DFT results

| crystal | symmetry | theory | bulk modulus [GPa] |
|---|---|---|---|
| Cu9Ag | P4/mmm | r²SCAN | 154 |
| Sr6CaZr(BO3)6 | R-3 | r²SCAN | 66 |
| La₃Mg₇Cu₄ | C2/m | r²SCAN | 49 |
| Sc₅NiZn₄ | P4/mmm | r²SCAN | 88 |